Computed values

At the r²SCAN+rVV10 level, InBiS2 (Cm, no. 8) shows a modulus of rigidity (Hill average) of 14.30 GPa, a Young's modulus (Voigt–Reuss–Hill average) of 37.10 GPa and a ν (Hill average) of 0.297.
At the Stillinger-Weber (force field) level, ZnHg4SeTe4 (P1, no. 1) shows a modulus of rigidity (Hill average) of 16.21 GPa, a Young's modulus (Voigt–Reuss–Hill average) of 43.56 GPa, a maximum phonon frequency at Γ (simulation cell) of 282.1 cm-1, a ΔH_mix relative to Zn5SeTe4 (I-4) and Hg5SeTe4 (I-4) of 3.146 meV atom⁻¹, a ν (Hill average) of 0.344 and an isotropic aggregate VP of 2.969 km/s.
At the DFT-PBEsol level, WVO4 (Pmn21) (remark: doubtful) shows a modulus of rigidity (Hill average) of 122.3 GPa, a Young's modulus (Voigt–Reuss–Hill average) of 314.1 GPa, a ν (Hill average) of 0.284, an isotropic aggregate VP of 7.136 km/s, a vt (polycrystal) of 3.919 km/s and an elastic-constant Debye temperature TD of 596.2 K.
At the PET-MAD-S 1.6 (machine-learned potential) level, AuInBi (R-3m, no. 166) shows a modulus of rigidity (Hill average) of 12.21 GPa, a Young's modulus (Voigt–Reuss–Hill average) of 34.27 GPa, a ν (Hill average) of 0.403, an isotropic aggregate VP of 2.600 km/s, a vt (polycrystal) of 1.048 km/s and an elastic-constant Debye temperature TD of 119.4 K.
At the MACE-MPA-0 (machine-learned potential) level, LaRh (P21/m, no. 11) shows a modulus of rigidity (Hill average) of 19.40 GPa, a Young's modulus (Voigt–Reuss–Hill average) of 53.72 GPa, a ν (Hill average) of 0.384, an isotropic aggregate VP of 3.517 km/s, a vt (polycrystal) of 1.524 km/s and an elastic-constant Debye temperature TD of 177.6 K.
According to SevenNet-0 (machine-learned potential), SrIrNiZn (R3m) has a modulus of rigidity (Hill average) of 25.53 GPa, a Young's modulus (Voigt–Reuss–Hill average) of 69.12 GPa, an elastic modulus C11 of 166.4 GPa, an elastic modulus C12 of 101.5 GPa, an elastic modulus C13 of 36.39 GPa and an elastic modulus C33 of 90.86 GPa.
At the MACE-MPA-0 (machine-learned potential) level, Hf5ZrO2 (C2) shows a modulus of rigidity (Hill average) of 61.99 GPa, a Young's modulus (Voigt–Reuss–Hill average) of 165.9 GPa, a maximum phonon frequency at Γ (simulation cell) of 399.2 cm-1, a ΔH_mix relative to Zr3O (R-3c) and Hf3O (R-3c) of 3.143 meV atom⁻¹, a ν (Hill average) of 0.338 and an isotropic aggregate VP of 4.564 km/s.
According to MACE-MPA-0 (machine-learned potential), Fe4Co6Ni5Pd (P1, no. 1) has a modulus of rigidity (Hill average) of 79.71 GPa, a Young's modulus (Voigt–Reuss–Hill average) of 207.7 GPa, a maximum phonon frequency at Γ (simulation cell) of 275.9 cm-1, a ν (Hill average) of 0.303, an isotropic aggregate VP of 5.675 km/s and a vt (polycrystal) of 3.017 km/s.
At the MACE-MPA-0 (machine-learned potential) level, Cd2OS (I-42d) shows a modulus of rigidity (Hill average) of 17.70 GPa, a Young's modulus (Voigt–Reuss–Hill average) of 49.02 GPa, an elastic modulus C11 of 83.77 GPa, an elastic modulus C12 of 62.67 GPa, an elastic modulus C13 of 65.99 GPa and an elastic modulus C33 of 83.27 GPa.
At the SevenNet-0 (machine-learned potential) level, Sc2CoAs (Amm2, no. 38) shows a modulus of rigidity (Hill average) of 26.71 GPa, a Young's modulus (Voigt–Reuss–Hill average) of 74.05 GPa, a ν (Hill average) of 0.386, an isotropic aggregate VP of 5.216 km/s, a vt (polycrystal) of 2.245 km/s and an elastic-constant Debye temperature TD of 290.7 K.
According to SevenNet-0 (machine-learned potential), Ca2AuO2Cl (R-3m, no. 166) has a modulus of rigidity (Hill average) of 22.06 GPa, a Young's modulus (Voigt–Reuss–Hill average) of 59.39 GPa, an elastic modulus C11 of 96.92 GPa, an elastic modulus C12 of 47.77 GPa, an elastic modulus C13 of 42.02 GPa and an elastic modulus C33 of 124.2 GPa.
At the PET-OMat-S (machine-learned potential) level, Mg2YCu9 (R-3m) shows a modulus of rigidity (Hill average) of 39.43 GPa, a Young's modulus (Voigt–Reuss–Hill average) of 104.5 GPa, an elastic modulus C11 of 149.4 GPa, an elastic modulus C12 of 73.00 GPa, an elastic modulus C13 of 70.88 GPa and an elastic modulus C33 of 167.3 GPa.
According to DFT-PBEsol, MgCd2SSe2 (P3m1, no. 156) has a modulus of rigidity (Hill average) of 36.96 GPa, a Young's modulus (Voigt–Reuss–Hill average) of 94.83 GPa, an elastic modulus C11 of 121.8 GPa, an elastic modulus C12 of 46.94 GPa and an elastic modulus C13 of 49.65 GPa.
At the PET-OMat-S (machine-learned potential) level, Co4Cu3 (R-3m, no. 166) shows a modulus of rigidity (Hill average) of 72.39 GPa, a Young's modulus (Voigt–Reuss–Hill average) of 190.1 GPa, an elastic modulus C11 of 301.2 GPa, an elastic modulus C12 of 123.0 GPa, an elastic modulus C13 of 93.35 GPa and an elastic modulus C33 of 305.0 GPa.
At the MACE-MPA-0 (machine-learned potential) level, KSrBr3 (R-3) shows a modulus of rigidity (Hill average) of 5.14 GPa, a Young's modulus (Voigt–Reuss–Hill average) of 13.79 GPa, an elastic modulus C11 of 23.04 GPa, an elastic modulus C12 of 12.61 GPa, an elastic modulus C13 of 10.64 GPa and an elastic modulus C33 of 17.94 GPa.
According to PET-MAD-S 1.6 (machine-learned potential), Y6CSe3S2 (C2/m) has a modulus of rigidity (Hill average) of 50.69 GPa, a Young's modulus (Voigt–Reuss–Hill average) of 125.5 GPa, a ν (Hill average) of 0.238, an isotropic aggregate VP of 5.244 km/s, a vt (polycrystal) of 3.074 km/s and an elastic-constant Debye temperature TD of 363.0 K.
At the MACE-MPA-0 (machine-learned potential) level, InSnI3 (R-3, no. 148) shows a modulus of rigidity (Hill average) of 2.58 GPa, a Young's modulus (Voigt–Reuss–Hill average) of 7.09 GPa, an elastic modulus C11 of 11.07 GPa, an elastic modulus C12 of 7.72 GPa, an elastic modulus C13 of 8.75 GPa and an elastic modulus C33 of 14.68 GPa.
According to MACE-MPA-0 (machine-learned potential), Hf2Rh2Au (P4/mbm, no. 127) has a modulus of rigidity (Hill average) of 34.00 GPa, a Young's modulus (Voigt–Reuss–Hill average) of 94.71 GPa, an elastic modulus C11 of 172.0 GPa, an elastic modulus C12 of 152.7 GPa, an elastic modulus C13 of 125.2 GPa and an elastic modulus C33 of 178.4 GPa.
At the PET-OMat-S (machine-learned potential) level, CrMoCN (P-3m1, no. 164) shows a modulus of rigidity (Hill average) of 251.0 GPa, a Young's modulus (Voigt–Reuss–Hill average) of 611.4 GPa, an elastic modulus C11 of 616.5 GPa, an elastic modulus C12 of 191.4 GPa, an elastic modulus C13 of 201.2 GPa and an elastic modulus C33 of 866.2 GPa.
At the PET-OMAD-S+D3(BJ) (machine-learned potential) level, BeCuGaSe3 (Cm, no. 8) shows a modulus of rigidity (Hill average) of 34.33 GPa, a Young's modulus (Voigt–Reuss–Hill average) of 89.46 GPa, a ν (Hill average) of 0.303, an isotropic aggregate VP of 4.709 km/s, a vt (polycrystal) of 2.503 km/s and an elastic-constant Debye temperature TD of 311.2 K.
At the PET-MAD-S 1.6 (machine-learned potential) level, TiPt5 (Cmmm) shows a modulus of rigidity (Hill average) of 86.95 GPa, a Young's modulus (Voigt–Reuss–Hill average) of 229.0 GPa, a ν (Hill average) of 0.317, an isotropic aggregate VP of 4.170 km/s, a vt (polycrystal) of 2.159 km/s and an elastic-constant Debye temperature TD of 290.6 K.
According to PET-MAD-S 1.6 (machine-learned potential), ScHfCu (I4mm) has a modulus of rigidity (Hill average) of 39.82 GPa, a Young's modulus (Voigt–Reuss–Hill average) of 103.1 GPa, an elastic modulus C11 of 127.0 GPa, an elastic modulus C12 of 47.87 GPa, an elastic modulus C13 of 70.43 GPa and an elastic modulus C33 of 127.5 GPa.
At the DFT-PBEsol level, MgZnHg2STe3 (Amm2) shows a modulus of rigidity (Hill average) of 14.07 GPa, a Young's modulus (Voigt–Reuss–Hill average) of 38.12 GPa, a maximum phonon frequency at Γ (simulation cell) of 292.4 cm-1, a ΔH_mix relative to MgZn3STe3 (Amm2) and MgHg3STe3 (Amm2) of 15.92 meV atom⁻¹, a ν (Hill average) of 0.355 and an isotropic aggregate VP of 3.161 km/s.
According to PET-OMat-S (machine-learned potential), Ba2ThAg2Se5 (C2/m, no. 12) has a modulus of rigidity (Hill average) of 15.58 GPa, a Young's modulus (Voigt–Reuss–Hill average) of 40.97 GPa, a ν (Hill average) of 0.315, an isotropic aggregate VP of 3.041 km/s, a vt (polycrystal) of 1.581 km/s and an elastic-constant Debye temperature TD of 169.9 K.
According to DFT-PBEsol, KTlSe2 (I4/mcm, no. 140) has a modulus of rigidity (Hill average) of 11.76 GPa, a Young's modulus (Voigt–Reuss–Hill average) of 29.85 GPa, an elastic modulus C11 of 37.99 GPa, an elastic modulus C12 of 12.22 GPa, an elastic modulus C13 of 8.28 GPa and an elastic modulus C33 of 63.70 GPa.
According to DFT-PBEsol, Sr3Cd2P4 (C2/m, no. 12) has a modulus of rigidity (Hill average) of 33.34 GPa, a Young's modulus (Voigt–Reuss–Hill average) of 83.16 GPa, a ν (Hill average) of 0.247, an isotropic aggregate VP of 4.586 km/s, a vt (polycrystal) of 2.658 km/s and an elastic-constant Debye temperature TD of 304.9 K.
According to PET-MAD-S 1.6 (machine-learned potential), Ti2TaCu6 (P6/mmm) has a modulus of rigidity (Hill average) of 46.77 GPa, a Young's modulus (Voigt–Reuss–Hill average) of 126.0 GPa, an elastic modulus C11 of 243.5 GPa, an elastic modulus C12 of 97.68 GPa, an elastic modulus C13 of 83.42 GPa and an elastic modulus C33 of 224.8 GPa.
According to MACE-MPA-0 (machine-learned potential), LiSr4Ta3O12 (Im-3m, no. 229) has a modulus of rigidity (Hill average) of 76.99 GPa, a Young's modulus (Voigt–Reuss–Hill average) of 192.2 GPa, an elastic modulus C11 of 237.8 GPa, an elastic modulus C12 of 71.77 GPa, an elastic modulus C44 of 73.23 GPa and a ν (Hill average) of 0.248.
According to MACE-MPA-0 (machine-learned potential), BeCdPb2As4 (I-42m, no. 121) has a modulus of rigidity (Hill average) of 16.69 GPa, a Young's modulus (Voigt–Reuss–Hill average) of 45.42 GPa, an elastic modulus C11 of 72.69 GPa, an elastic modulus C12 of 51.14 GPa, an elastic modulus C13 of 45.95 GPa and an elastic modulus C33 of 62.57 GPa.
According to EAM (force field), Fe4CoPd2Ni (P4mm) (remark: doubtful: it relaxed to a cell whose proportions differ from the given one's by over 8%) has a modulus of rigidity (Hill average) of 44.17 GPa, a Young's modulus (Voigt–Reuss–Hill average) of 121.5 GPa, an elastic modulus C11 of 210.1 GPa, an elastic modulus C12 of 119.7 GPa, an elastic modulus C13 of 157.3 GPa and an elastic modulus C33 of 169.5 GPa.
According to PET-OMat-S (machine-learned potential), YAgTe2 (P-421m) has a modulus of rigidity (Hill average) of 19.95 GPa, a Young's modulus (Voigt–Reuss–Hill average) of 50.97 GPa, an elastic modulus C11 of 57.78 GPa, an elastic modulus C12 of 27.50 GPa, an elastic modulus C13 of 30.21 GPa and an elastic modulus C33 of 52.33 GPa.
According to PET-MAD-S 1.6 (machine-learned potential), ordered In0.6Ga0.4Te (C2/m, no. 12) has a modulus of rigidity (Hill average) of 19.98 GPa, a Young's modulus (Voigt–Reuss–Hill average) of 51.34 GPa and a ν (Hill average) of 0.285.